Computed values

Compound  Space group  System  Method  Remark  Maximum zone-center phonon frequency (no LO-TO splitting) [cm⁻¹]
Ba2HfS2Se2  No. 139  +1.2% biaxial strain in the (001) plane  DFT-HSE06  without LO-TO splitting  319
A15 V3Ga  -  -  HSE12s  without LO-TO splitting  274
Ti2Ge5C7  R3m  +2.4% biaxial strain in the (0001) plane, other dimensions held  DFT-r2SCAN  without LO-TO splitting  749
TaB  Cmcm  +3% shear strain between [100] and [010]  DFT-PBEsol  without LO-TO splitting  611